Calculated properties

clean (0001) facet of Ru, methoxytrimethylsilane adsorbed, lateral cell area: 1.01 nm² / transition-state theory on optB88-vdW//r2SCAN+rVV10 (remark: not checked against measurements) / Ea(molecular desorption, 250 °C) in the Arrhenius rate law 0.76 eV / log10 of the molecular desorption rate constant in s⁻¹ at 150 °C 8.9 / log10 of the molecular desorption rate constant in s⁻¹ at 250 °C 10.7 / log10 of the molecular desorption rate constant in s⁻¹ at 350 °C 11.8 / log10 of the molecular desorption rate constant in s⁻¹ at 450 °C 12.6
hydroxylated monoclinic ZrO2(-111), with 4.5 bridging OH per nm², MoCl5 adsorbed on a full inhibitor layer of butanethiol (bound by BuSH + OH* → C4H9S* + H2O; 3.0 per nm²), 1.33 nm² cell / transition-state theory on HSE06-D3(BJ)//r2SCAN+rVV10 (remark: not checked against measurements; with estimated vibrations) / Ea(molecular desorption, 400 °C) in the Arrhenius rate law 2.53 eV / log10 of the molecular desorption rate constant in s⁻¹ at 250 °C -6.7 / log10 of the molecular desorption rate constant in s⁻¹ at 400 °C -1.2 / log10 of the molecular desorption rate constant in s⁻¹ at 550 °C 2.2